AlMg3Pd4 in I4/mmm
functional: BEEF-vdW
average DOS within approximately ±0.4 eV of the Fermi level: 0.383 states/eV per atom

wurtzite-derived Mg2N3Sb(100) surface, 15.4 Å thick
functional: HSE12
remark: doubtful: it includes the strain energy of another functional's geometry
specific surface energy: 1.4 J m⁻²